HSE06, with r2SCAN's spin-orbit correction run on NaAg3O2 in Ibam, no. 72 finished: calculated bandgap of the photodiode absorber = 1.75 eV
HSE06, with r2SCAN's spin-orbit correction run on InAsSe in Pnma, no. 62 finished: calculated bandgap of the photodiode absorber = 1.24 eV
HSE06, with r2SCAN's spin-orbit correction run on AgCu2PS4 in Pmn2_1, no. 31 finished: calculated bandgap of the photodiode absorber = 2.42 eV
HSE06, with r2SCAN's spin-orbit correction run on sulvanite-type Cu3NbSe4 finished: calculated bandgap of the photodiode absorber = 2.15 eV
HSE06, with r2SCAN's spin-orbit correction run on BiSc3S6 in P2_1/m, no. 11 finished: calculated bandgap of the photodiode absorber = 2.17 eV
HSE06, with r2SCAN's spin-orbit correction run on Ba4In2Te2S5 in P4/mbm, no. 127 finished: calculated bandgap of the photodiode absorber = 2.78 eV
HSE06, with r2SCAN's spin-orbit correction run on ZrSe3 in P21/m finished: calculated bandgap of the photodiode absorber = 0.97 eV
HSE06, with r2SCAN's spin-orbit correction run on Bi3SbS6 in P21/m finished: calculated bandgap of the photodiode absorber = 1.22 eV
HSE06, without spin-orbit coupling run on LiAl(CN2)2 in Pbcn, no. 60 finished: calculated bandgap of the photodiode absorber = 4.83 eV
HSE06, with r2SCAN's spin-orbit correction run on MgHgZn2S4 in I-42m, no. 121, wavelength: 355, thickness: 2000, diameter: 50, bias: 3, gap: HSE06, bands: semilocal, hole mobility: 130 (remark: with an input set by hand) finished: calculated bandgap of the photodiode absorber = 2.67 eV
HSE06, with r2SCAN's spin-orbit correction run on Hg2Cd3SeS4 in I-4m2, no. 119 finished: calculated bandgap of the photodiode absorber = 1.01 eV
HSE06, with r2SCAN's spin-orbit correction run on wurtz-stannite AgCd2GaS4, wavelength: 502, thickness: 500, diameter: 20, bias: 1.2, gap: HSE06, bands: semilocal finished: calculated bandgap of the photodiode absorber = 2.21 eV
HSE06, with r2SCAN's spin-orbit correction run on P2Se3 in P2_1/c, no. 14 finished: calculated bandgap of the photodiode absorber = 2.47 eV
HSE06, with r2SCAN's spin-orbit correction run on AgCuHgSiS4 in I-4, no. 82 finished: calculated bandgap of the photodiode absorber = 1.44 eV
HSE06, with r2SCAN's spin-orbit correction run on pyrite-type SnO2 in Pa-3, no. 205 finished: calculated bandgap of the photodiode absorber = 2.57 eV
HSE06, without spin-orbit coupling run on MgB9N in R-3m finished: calculated bandgap of the photodiode absorber = 2.39 eV